First-principles data

Formula, Symmetry, System, Method, Remark, Result
RhTeBr, -, "O substituting for Br in a sheet, 1 in 12", GGA-PBEsol, -, electron affinity 4.84 eV
tetragonal Ga1 Ni1 Ru1 V1, "I4̄m2, tetragonal", -, r2SCAN+rVV10, -, formation energy -0.38 eV per atom
tetragonal Eu1 Ge1 Li2 S4, "I4̄2m, tetragonal", -, r²SCAN, -, largest spin moment on one atom 6.911 μB
monoclinic Cd4 S3 Te1, "Cm, monoclinic", -, DFT-LDA, -, computed band gap 0.25 eV
tetragonal Pd1 Ti1(110) surface, "P4/mmm, tetragonal", 21.7 Å slab, rev-vdW-DF2, doubtful: it includes the strain energy of another functional's geometry, surface energy 2.12 J/m²
ZrF4, -, "neutral Zr vacancy in a sheet, 40-atom cell", DFT-LDA, doubtful, work function 9.78 eV
Al2C, P63/mmc, "Zn substituting for Al, 1 in 36", PET-OMat-S (machine-learned potential), -, substitution energy 1.14 eV
Ni9Zn2Sb, P4/mmm, "neutral Sb vacancy, 48-atom cell, from the pure elements", r2SCAN+rVV10, doubtful: it includes the strain energy of another functional's geometry, formation energy 2.89 eV